Calculations on Cl* on Si-terminated NbSi2(10-12) (1.0 × 10¹⁴ Cl atoms/cm², lowest-energy position) with rev-vdW-DF2 (remark: a host atom moved far off its site) yield a Δz of Cl from the topmost clean-surface atoms (positive outward) of 0.57 Å, a Cl–Nb NN distance of 2.51 Å, a Cl–Si NN distance of 2.66 Å and a partial charge on Cl from Bader analysis of -0.63 e.